* silver subfluoride (Ag2F) (P-3m1): r2SCAN+D4 magnetic moment per atom 0.00 Bohr magnetons per atom
* Y3GaO6 (Cmc21): PBE0 magnetic moment per atom 0.00 Bohr magnetons per atom